{"compound": "3C-GaP", "system": "point defect Co_Ga, in its lowest form at each charge", "method": "HSE", "remark": "not checked against measurements", "relaxation volume (charge 0) [Å³]": -3.0, "slope of the formation energy with tensile biaxial strain in the (001) plane (charge 0) [meV/%]": 19, "slope of the formation energy with tensile strain under uniaxial stress along [110] (charge 0, minimum over orientations) [meV/%]": -13, "slope of the formation energy with tensile strain under uniaxial stress along [110] (charge 0, maximum over orientations) [meV/%]": 31}
{"compound": "alpha-quartz SiO2", "space_group": "P3221", "system": "interstitial Pt, in its lowest form at each charge", "method": "DD-r²SCAN", "remark": "not checked against measurements", "relaxation volume (charge +1, Fermi level at the valence band top) [Å³]": 18.2, "relaxation volume (charge +1, Fermi level at the conduction band bottom) [Å³]": 38.9}
{"compound": "alpha-GaN", "system": "nearest-neighbor V_Ga–Fe_Ga pair, in the lowest form on its migration path", "method": "r²SCAN", "remark": "a rival form or path lies close; not checked against measurements", "relaxation volume (charge -3, Fermi level at the valence band top) [Å³]": 5.0, "relaxation volume (charge -3, Fermi level at the conduction band bottom) [Å³]": -12.1}
{"compound": "3C-SiC", "system": "point defect Cl_C, in its lowest form at each charge", "method": "DD-r²SCAN", "remark": "not checked against measurements", "relaxation volume (charge +2, Fermi level at the valence band top) [Å³]": 10.6, "relaxation volume (charge +2, Fermi level at the conduction band bottom) [Å³]": 10.0, "slope of the formation energy with tensile biaxial strain in the (001) plane (charge +2, Fermi level at the valence band top) [meV/%]": -209, "slope of the formation energy with tensile strain under uniaxial stress along [110] (charge +2, Fermi level at the valence band top) [meV/%]": -111}
{"compound": "MgO", "space_group": "Fm-3m", "system": "vacancy of Mg next to interstitial H, in its lowest form at each charge", "method": "r²SCAN", "remark": "not checked against measurements", "relaxation volume (charge -1, Fermi level at the valence band top) [Å³]": 2.3, "relaxation volume (charge -1, Fermi level at the conduction band bottom) [Å³]": -7.5, "slope of the formation energy with tensile biaxial strain in the (001) plane (charge -1, Fermi level at the valence band top, minimum over orientations) [meV/%]": -72, "slope of the formation energy with tensile biaxial strain in the (001) plane (charge -1, Fermi level at the valence band top, maximum over orientations) [meV/%]": -14, "slope of the formation energy with tensile strain under uniaxial stress along [110] (charge -1, Fermi level at the valence band top, minimum over orientations) [meV/%]": -34, "slope of the formation energy with tensile strain under uniaxial stress along [110] (charge -1, Fermi level at the valence band top, maximum over orientations) [meV/%]": -6}
{"compound": "diamond cubic Si", "system": "point defect H_i, in its lowest form at each charge", "method": "HSE", "relaxation volume (charge +1, Fermi level at the valence band top) [Å³]": 9.3, "relaxation volume (charge +1, Fermi level at the conduction band bottom) [Å³]": 6.5, "slope of the formation energy with tensile biaxial strain in the (001) plane (charge +1, Fermi level at the valence band top) [meV/%]": -72, "slope of the formation energy with tensile strain under uniaxial stress along [110] (charge +1, Fermi level at the valence band top, minimum over orientations) [meV/%]": -50, "slope of the formation energy with tensile strain under uniaxial stress along [110] (charge +1, Fermi level at the valence band top, maximum over orientations) [meV/%]": -17}
{"compound": "TaC", "space_group": "Fm-3m", "system": "F migration by the interstitial mechanism, at rest F takes a site of C and pushes that atom out, at the highest saddle for diffusion in three dimensions, F next to 1 C and 3 Ta, host C displaced off the lattice sites", "method": "r²SCAN", "remark": "rough, from a coarse k-mesh", "relaxation volume [Å³]": 13.5}
{"compound": "diamond-cubic Ge", "space_group": "Fd-3m", "system": "point defect H_i, in its lowest form at each charge", "method": "DD-r²SCAN", "relaxation volume (charge +1, Fermi level at the valence band top) [Å³]": 12.5, "relaxation volume (charge +1, Fermi level at the conduction band bottom) [Å³]": 20.3, "slope of the formation energy with tensile biaxial strain in the (001) plane (charge +1, Fermi level at the valence band top) [meV/%]": -75, "slope of the formation energy with tensile strain under uniaxial stress along [110] (charge +1, Fermi level at the valence band top, minimum over orientations) [meV/%]": -51, "slope of the formation energy with tensile strain under uniaxial stress along [110] (charge +1, Fermi level at the valence band top, maximum over orientations) [meV/%]": -22}